DFT results

ordered Sn$_{0.5}$Ge$_{0.25}$Si$_{0.25}$O$_{2}$ in Pmmm | MACE-MPA-0 (machine-learned potential) | cell volume per atom 10.8 Å³/atom
CoNi4Si10 in Immm | PBEsol | cell volume per atom 12.8 Å³/atom
Pb1 S1 Se1 Sn1 in Pm | rev-vdW-DF2 | electron effective mass 0.18 m_e
Ag1 K1 O1 in I4/mmm | r2SCAN+D3(BJ)-ATM+SOC (remark: doubtful) | hole effective mass (harmonic mean over directions) 3.175 m_e